r2SCAN with HSE06 band edges run on Mo10Ag6O33 in P-1, no. 2, Cl dopant on an O site (ClO), 2i site at (0.04, 0.62, 0.63) finished: number of unpaired electrons (q = +1) = 0.00, number of unpaired electrons (q = 0) = 1, number of unpaired electrons (q = -1) = 0.00
r2SCAN+rVV10 with HSE06 band edges run on SiAs4Se8 in F-43m, As vacancy (remark: further charges may be stable) finished: number of unpaired electrons (q = +1) = 0.00, number of unpaired electrons (q = -1) = 0.00, number of unpaired electrons (q = -2) = 1, number of unpaired electrons (q = -3) = 0.00
r2SCAN with HSE06 band edges run on BaSbO2Cl in Cmcm, Ba vacancy (remark: further charges may be stable) finished: number of unpaired electrons (q = 0) = 0.00, number of unpaired electrons (q = -1) = 1, number of unpaired electrons (q = -2) = 0.00
r2SCAN with HSE06 band edges run on In2BaO4 in P21/m, no. 11, Ba vacancy (VBa) finished: number of unpaired electrons (q = +3) = 1, number of unpaired electrons (q = +1) = 1, number of unpaired electrons (q = 0) = 0.00, number of unpaired electrons (q = -1) = 1, number of unpaired electrons (q = -2) = 0.00
r2SCAN+rVV10 with HSE06 band edges run on 2H-tungsten diselenide, Ge dopant on a Se site (GeSe) finished: number of unpaired electrons (q = -1) = 1, number of unpaired electrons (q = -2) = 0.00
r2SCAN with HSE06 band edges run on rhodium diarsenide (RhAs2) in P21/c, no. 14, Rh vacancy (VRh) finished: number of unpaired electrons (q = 0) = 1, number of unpaired electrons (q = -1) = 0.00, number of unpaired electrons (q = -2) = 1
r2SCAN with HSE06 band edges run on PdBaTeO6 in P312, no. 149, O vacancy (VO) finished: number of unpaired electrons (q = +2) = 0.00, number of unpaired electrons (q = +1) = 1, number of unpaired electrons (q = 0) = 0.00, number of unpaired electrons (q = -1) = 1, number of unpaired electrons (q = -2) = 0.00
r2SCAN with HSE06 band edges run on Ruddlesden–Popper In2La2BaO7, La vacancy (VLa) finished: number of unpaired electrons (q = +1) = 0.00, number of unpaired electrons (q = 0) = 1, number of unpaired electrons (q = -1) = 0.00, number of unpaired electrons (q = -2) = 1, number of unpaired electrons (q = -3) = 0.00
r2SCAN with HSE06 band edges run on magnesium boron nitride (Mg3BN3) in P4/mmm, no. 123, Mn dopant on a Mg site (MnMg), on the 1a site, fractional coordinates 0, 0, 0 (remark: further charges may be stable) finished: number of unpaired electrons (q = +1) = 4
r2SCAN with HSE06 band edges run on Ba3GeO5 in I4/mcm, O vacancy, site 4c at 0 0 0 (remark: further charges may be stable; The perfect crystal gains by a distortion that a defect or a carrier set off in another calculation, so it is probably unstable at 0 K, and these numbers are for the undistorted form) finished: number of unpaired electrons (q = +2) = 0.00, number of unpaired electrons (q = +1) = 1, number of unpaired electrons (q = 0) = 0.00
r2SCAN with HSE06 band edges run on Ga6Sr5O14 in P21/c, no. 14, interstitial Sr (Sr(i)) (remark: further charges may be stable) finished: number of unpaired electrons (q = +2) = 0.00, number of unpaired electrons (q = +1) = 1
r2SCAN+rVV10 with HSE06 band edges run on C8H6Cl2O4 in Pnma, no. 62, Cl vacancy (VCl) (remark: further charges may be stable) finished: number of unpaired electrons (q = 0) = 1